With DFT-PBEsol, we obtain for the band of the bend of OH bonded to Hf and Si (one mode per cell) at the reacting site after the step O-HfCl3* + Me2NNH2 → O-HfCl2(NHNMe2)* + HCl (earlier: HfCl4 binds at O-H and loses Cl as HCl) on α-cristobalite SiO2(101) surface with 4.9 single silanol groups per nm² (1.6 nm² cell) (remark: not checked against measurements; the product may have lower forms; rough, from few k-points) an in-plane infrared intensity Ix + Iy per cell of 340 km/mol. Calculations on the band of the skeletal bend at C bonded to two C and O (mixed with the rock of CH3 bonded to C; C-C stretch of CH bonded to two C; the highest in wavenumber of 4 such; 2 modes per cell) at the reacting site after the step Si-H* + Ir(acac)3 → Si-Ir(acac)2* + Hacac on Si(100)-(2×1):H with one H bonded to each Si of every dimer (1.2 nm² cell) with DFT-PBEsol (remark: not checked against measurements; the product may have lower forms) yield an integrated IR absorption intensity per cell, polarised along the surface normal of 0.1 km/mol. Calculations on the band of the twist of NH2 bonded to Hf and Si (mixed with the wag of NH2 bonded to Hf and Si; 2 modes per cell) at the reacting site after the step N-H* + HfCl4 → N-HfCl3* + HCl on β-Si3N4(0001) with NH2 and NH coverages of 6.0 and 6.0 nm⁻² (1.5 nm² cell) with r2SCAN+rVV10 (remark: not checked against measurements; the product may have lower forms) yield an integrated IR absorption intensity per cell, polarised along the surface normal of 14 km/mol. With rev-vdW-DF2, we obtain for the band of the Si-H stretch of SiH bonded to three Rh (one mode per cell) at the reacting site after the step SiH2Cl* → SiH2* + Cl* (earlier: SiH2Cl2 dissociates at its bond to Cl) on clean Rh(111) surface (1.0 nm² cell) (remark: not checked against measurements; the product may have lower forms) an integrated IR absorption intensity per cell, polarised along the surface normal of 29 km/mol. Calculations on the band of the wag of SiH2 bonded to two O (one mode per cell) at the reacting site after the step O-SiH2(NEt2)* + H2O → O-SiH2(OH)* + HNEt2 (earlier: SiH2(NEt2)2 binds at O-H and loses NEt2 as HNEt2) on a-InGaZnO4 with 6.9 surface OH sites per nm² (1.2 nm² cell) with r2SCAN+rVV10 (remark: not checked against measurements; one small patch, and a learned potential made the glass; the product may have lower forms) yield an integrated IR absorption intensity per cell, polarised along the surface normal of 0.4 km/mol. Calculations on the band of the Al-O stretch of O bonded to Al and two Hf (mixed with the skeletal bend at Hf bonded to six O; one mode per cell) at the reacting site after the step O-H* + AlEt3 → O-AlEt2* + C2H6 on hydroxylated m-HfO2(-111) with 2.3 terminal and 2.3 bridging OH groups per nm² (1.3 nm² cell) with r2SCAN+rVV10 (remark: not checked against measurements; the product may have lower forms) yield an integrated IR absorption intensity per cell, polarised along the surface normal of 100 km/mol. With DFT-PBEsol, we obtain for the band of the C-H stretch of CH bonded to two C and Ir (the lower in wavenumber of 2 such; one mode per cell) at the reacting site before the step C5H5* + H* → CpH (earlier: CpH dissociates at a bond to H) on clean Ir(111) surface (1.0 nm² cell) (remark: not checked against measurements) an integrated IR absorption intensity per cell, polarised along the surface normal of 0.3 km/mol. Calculations on the band of the twist of NH2 bonded to Mo and N (mixed with the rock of NH2 bonded to Mo and N; one mode per cell) at the reacting site after the step N2H4 → NHNH2* + H* (N2H4 dissociates at a bond to H) on Mo(110) bearing 0.5 ML O at threefold hollow sites in a (2×1) arrangement (1.1 nm² cell) with DFT-PBEsol (remark: not checked against measurements; the product may have lower forms) yield an integrated IR absorption intensity per cell, polarised along the surface normal of 0.0 km/mol.